DFT results

## Fe4Pt4Ni(110) surface in I4/mmm, thickness t = 11.4 Å
LDA results
density of states within about 0.2 eV of the Fermi level: 1.067 states/eV per atom
spin polarisation near the Fermi level: -57.39 %
largest spin moment on one atom: 3.111 μB

## Ta2Co2AlSb in I-42d
r²SCAN results
formation energy: -0.36 eV per atom

## Hf2Nb2VC5 in R3m, Mo-for-vanadium substitution, sublattice concentration 1/4
SCAN+rVV10 results
remark: doubtful: it includes the strain energy of another functional's geometry
substitution energy: 0.85 eV

## La5CoAu2 in Pbam
r²SCAN results
lattice constant a: 9.035 Å
lattice constant b: 12.84 Å
lattice constant c: 4.012 Å
density: 8.190 g/cm³
mean distance to the nearest neighbour: 2.895 Å
shortest distance between two atoms: 2.643 Å

## MgHfNiCu in F-43m, Cd-for-Cu substitution, sublattice concentration 1/8
mBEEF results
density of states within about 0.4 eV of the Fermi level: 0.631 states/eV per atom

## ZrAuCu in P-6m2, (11-20) surface, 13.4 Å film
LDA results
density of states within about 0.2 eV of the Fermi level: 0.887 states/eV per atom

## Y2HfN3 in P-3m1, Sn substituting for Hf, 1 in 4
vdW-DF-cx results
density of states within about 0.4 eV of the Fermi level: 0.224 states/eV per atom

## Hf4TiC5(100) surface in I4/m, thickness t = 14.4 Å
SG4 results
remark: doubtful
density of states within about 0.2 eV of the Fermi level: 0.144 states/eV per atom

## CoCuSn4 in P4/mmm, (101) surface, 3.6 Å film
GGA-PBEsol results
density of states within about 0.2 eV of the Fermi level: 0.783 states/eV per atom
spin polarisation near the Fermi level: -26.51 %
largest spin moment on one atom: 0.630 μB

## V3Ni2 in I4/mmm
MEAM (force field) results
remark: without LO-TO splitting
highest zone-center phonon: 392 cm⁻¹

## Ni3Sb2As2(010) surface in P2_1/c, thickness t = 6.4 Å
BEEF-vdW results
remark: doubtful: it includes the strain energy of another functional's geometry
surface energy: 0.88 J/m²

## RuIr2NiAl4 in P4mm, (110) surface, 8.4 Å film
HSE results
density of states within about 0.2 eV of the Fermi level: 0.321 states/eV per atom

## PdPtCuAl in Fmmm
r²SCAN+SOC results
volume: 13.6 Å³ per atom

## ScInSe2 in R-3m, neutral In-on-Sc antisite, cell size N_atoms = 28
HSE results
computed widest gap near the Fermi level: 0.323 eV
computed gap between filled and empty levels: 0.323 eV

## KYIn2Cl6 in R3, Tl substituting for In (site 2 of 2), 1 in 6
SevenNet-0 (machine-learned potential) results
substitution energy: -0.42 eV

## Sn3PtS7Se in Cm, Sb-for-Sn substitution (next to 6 S), sublattice concentration 1/6
SCAN results
remark: doubtful: the moment doesn't fit the electron count, so bands are partly filled on this k-mesh
computed widest gap near the Fermi level: 0.360 eV
computed gap between filled and empty levels: 0.000 eV

## A15 Mo3Pt in Pm-3n, Pd-for-Mo substitution, 4.17% Pd substitution
r²SCAN+SOC results
remark: doubtful
density of states within about 0.4 eV of the Fermi level: 0.904 states/eV per atom

## Mo2V2S3Se5 in Pm, Ta-for-vanadium substitution (site 2 of 2), sublattice concentration 1/4
BEEF-vdW results
density of states within about 0.4 eV of the Fermi level: 0.548 states/eV per atom

## Zr2VN2(110) surface in C2/m, thickness t = 12.3 Å
HSE results
remark: doubtful: it includes the strain energy of another functional's geometry
surface energy: 2.73 J/m²

## Sc4AsTe3Se in Cm
HSE results
computed band gap: 0.00 eV

## Cu2CoTi3S8 in R-3m
r²SCAN+rVV10 results
density of states within about 0.4 eV of the Fermi level: 0.350 states/eV per atom
spin polarisation near the Fermi level: 43.80 %
largest spin moment on one atom: 0.697 μB

## Y2IrNi(110) surface in Fm-3m, thickness t = 4.8 Å
r²SCAN results
mean distance to the nearest neighbour: 2.678 Å
distance between the film's outermost nuclei: 2.608 Å
shortest distance between two atoms: 2.670 Å

## Mo3S3Br in R-3, neutral S-site vacancy, relative to the pure elements, supercell of 28 atoms
HSE results
remark: doubtful: it includes the strain energy of another functional's geometry
formation energy: 2.83 eV

## V3Ru in Fm-3m, (110) surface, 10.4 Å film
mBEEF results
work function: 4.64 eV

## chalcopyrite CdSnAs2, W-for-Cd substitution, sublattice concentration 1/8
N12 results
remark: doubtful: it includes the strain energy of another functional's geometry
substitution energy: 2.79 eV

## TlBr in P63/mmc, Hg substituting for Tl, 1 in 18
GGA-PBEsol results
net spin moment of the cell: 1 μB
largest spin moment on one atom: 0.376 μB

## Li12Ta3BiO16 in R3m
r²SCAN results
electron effective mass: 1.91 electron masses

## PdGaO2(11-20) surface in R-3m, thickness t = 8.8 Å
GGA-PBEsol results
work function: 4.67 eV

## CsCdAs, (100) film, about 9 Å thick (on the ordered crystal's own axes), with Bi for the outermost As
r²SCAN results
ionization energy: 2.79 eV

## Y5Bi4S in I4/m
GGA-PBEsol results
formation energy: -1.15 eV per atom

## ScSeCl in Pmmn, atomically thin sheet, thickness of 3 layers
HISS results
electron affinity: 4.17 eV

## Ba2SiS4 in P2_1/m, neutral Ba-site vacancy (11-fold site), cell size N_atoms = 28
TASK results
net spin moment of the cell: 2 μB
largest spin moment on one atom: 0.218 μB